DFT results

## Sc4C (space group P-3m1, No. 164), (10-10) surface, terminated by 2 Sc over C
r2SCAN results
perpendicular relaxation of the outermost scandium atoms away from the slab's central plane: -0.15 Å

## LaMgNiSn2 (space group P4/nmm), (112) surface, ending in Ni over Sn
r2SCAN results
perpendicular relaxation of the outermost nickel atoms away from the slab's central plane: -0.69 Å

## Ni2ZrSn (space group Fm-3m), (110) surface, ending in Ni2ZrSn over Ni2ZrSn
r2SCAN results
perpendicular relaxation of the outermost nickel atoms away from the slab's central plane: -0.19 Å
perpendicular relaxation of the outermost zirconium atoms away from the slab's central plane: 0.06 Å
perpendicular relaxation of the outermost tin atoms away from the slab's central plane: 0.11 Å

## K3AsS4 (space group Pnma), (011) surface, ending in S over KS
r²SCAN+rVV10 results
perpendicular relaxation of the outermost sulfur atoms away from the slab's central plane: -0.05 Å

## NbPtGe (space group Pnma, No. 62), (100) surface, terminated by Nb over Pt
r2SCAN results
perpendicular relaxation of the outermost niobium atoms away from the slab's central plane: -0.61 Å

## brannerite-type ZnV2O6, (201) surface, terminated by O over O
r2SCAN results
perpendicular relaxation of the outermost oxygen atoms away from the slab's central plane: 0.18 Å

## Gd2NiO4 (space group I4/mmm, No. 139), (103) surface, terminated by a half layer of O over O and Gd
r²SCAN+U results
perpendicular relaxation of the outermost oxygen atoms away from the slab's central plane: 0.07 Å

## BaSF (space group C2/m, No. 12), (110) surface, terminated by Ba over F
r2SCAN results
perpendicular relaxation of the outermost barium atoms away from the slab's central plane: -0.23 Å

## Be2(BO3)F (space group R-3c, No. 167), (10-14) surface, terminated by O over Be
r2SCAN results
perpendicular relaxation of the outermost oxygen atoms away from the slab's central plane: -0.41 Å

## Sc4As3Se (space group Cmmm, No. 65), (201) surface, terminated by Sc4As3Se over Sc4As3Se
r2SCAN results
perpendicular relaxation of the outermost scandium atoms away from the slab's central plane: -0.15 Å
perpendicular relaxation of the outermost arsenic atoms away from the slab's central plane: 0.11 Å
perpendicular relaxation of the outermost selenium atoms away from the slab's central plane: 0.09 Å

## Sc7GeS5 (space group Cmcm), (001) surface, ending in half a plane of S over Sc, S and Sc
r2SCAN results
perpendicular relaxation of the outermost sulfur atoms away from the slab's central plane: 0.07 Å

## Np2Co2In (space group P4/mbm), (100) surface, ending in Np over Co
r2SCAN results
perpendicular relaxation of the outermost neptunium atoms away from the slab's central plane: 0.06 Å

## PdHfF6 (space group R-3, No. 148), (01-12) surface, terminated by F over 2 F
r2SCAN results
perpendicular relaxation of the outermost fluorine atoms away from the slab's central plane: -0.07 Å

## YAgTeS (space group R-3m, No. 166), (0001) surface, terminated by Ag over Te
r²SCAN+rVV10 results
perpendicular relaxation of the outermost silver atoms away from the slab's central plane: -0.57 Å

## Sr2Pd2In (space group C2/c), (110) surface, ending in half a plane of Sr over Pd
r2SCAN results
perpendicular relaxation of the outermost strontium atoms away from the slab's central plane: -0.18 Å

## stannite Cu2MnSnSe4, (001) surface, terminated by a half layer of Cu over 2 Se, pattern: 2 of 2 that end so
r2SCAN results
perpendicular relaxation of the outermost copper atoms away from the slab's central plane: -1.25 Å

## Co6Ge2B (space group Amm2, No. 38), (011) surface, terminated by Co over Ge
r2SCAN results
perpendicular relaxation of the outermost cobalt atoms away from the slab's central plane: -0.18 Å

## Mg3Nb2O8 (space group Cmce, No. 64), (110) surface, terminated by O over a half layer of O and MgNbO
r2SCAN results
perpendicular relaxation of the outermost oxygen atoms away from the slab's central plane: 0.27 Å

## CdZnS2 (space group Cm, No. 8), (010) surface, terminated by CdZnS2 over CdZnS2
r2SCAN results
perpendicular relaxation of the outermost cadmium atoms away from the slab's central plane: -0.36 Å
perpendicular relaxation of the outermost zinc atoms away from the slab's central plane: -0.51 Å

## Ti3Mn3SiAs2 (space group P-62m, No. 189), (10-10) surface, terminated by Ti over As
r2SCAN results
perpendicular relaxation of the outermost titanium atoms away from the slab's central plane: -0.22 Å

## Zr3Pd4Bi2Sb2 (space group I-42m, No. 121), (101) surface, terminated by a half layer of Bi over Pd
r2SCAN results
perpendicular relaxation of the outermost bismuth atoms away from the slab's central plane: -0.14 Å

## X1 phase Y2SiO5, (10-1) surface, terminated by O over 2 O
r2SCAN results
perpendicular relaxation of the outermost oxygen atoms away from the slab's central plane: -0.05 Å

## NbVO4 (space group C2/m, No. 12), (110) surface, terminated by O over O and V
r²SCAN+U results
perpendicular relaxation of the outermost oxygen atoms away from the slab's central plane: -0.03 Å

## BeGeAsP (space group Cc), (010) surface, ending in BeP over GeAs
r2SCAN results
perpendicular relaxation of the outermost beryllium atoms away from the slab's central plane: -0.47 Å
perpendicular relaxation of the outermost phosphorus atoms away from the slab's central plane: 0.03 Å

## La3Ga2Sn3 (space group Cmcm, No. 63), (111) surface, terminated by GaSn over LaSn
r2SCAN results
perpendicular relaxation of the outermost tin atoms away from the slab's central plane: -0.16 Å
perpendicular relaxation of the outermost gallium atoms away from the slab's central plane: -0.11 Å

## MgGe2O5 (space group C2/c, No. 15), (100) surface, terminated by O over O and MgGe2O
r2SCAN results
perpendicular relaxation of the outermost oxygen atoms away from the slab's central plane: -0.09 Å

## BeSnSb2 (space group I-42d), (001) surface, ending in half a plane of Sb over BeSn
r²SCAN+rVV10 results
perpendicular relaxation of the outermost antimony atoms away from the slab's central plane: 0.08 Å

## MgCdTe2 (space group P-4m2), (100) surface, ending in half a plane of CdTe over MgTe
r²SCAN+rVV10 results
perpendicular relaxation of the outermost cadmium atoms away from the slab's central plane: -0.65 Å
perpendicular relaxation of the outermost tellurium atoms away from the slab's central plane: 0.17 Å

## MgNb2S4 (space group Pnnm, No. 58), (100) surface, terminated by a half layer of MgNb2 over 2 S, 2 S, MgNb2 and 2 S
r2SCAN results
perpendicular relaxation of the outermost niobium atoms away from the slab's central plane: -0.22 Å
perpendicular relaxation of the outermost magnesium atoms away from the slab's central plane: -1.92 Å

## Sr3Ge2N2 (space group P21/m), (100) surface, ending in Ge over Sr
r2SCAN results
perpendicular relaxation of the outermost germanium atoms away from the slab's central plane: -0.07 Å

## Rh7Bi4S4 (space group C2/m, No. 12), (001) surface, terminated by a half layer of Rh over Rh and 2 S
r2SCAN results
perpendicular relaxation of the outermost rhodium atoms away from the slab's central plane: -1.48 Å

## Sb3O7F (space group Cmmm, No. 65), (010) surface, terminated by Sb over O
r2SCAN results
perpendicular relaxation of the outermost antimony atoms away from the slab's central plane: -0.30 Å